DFT-PBEsol predicts that Ag6Ba2PbSn (Amm2, No. 38) has a DOS near EF (about ±0.4 eV) of 0.452 states/eV per atom, a Voigt–Reuss–Hill shear modulus of 12.51 GPa, an E_Hill of 34.82 GPa, a maximum phonon frequency at Γ (simulation cell) of 178.8 cm-1, a ν_VRH of 0.392 and a vL (polycrystal) of 2.935 km s⁻¹.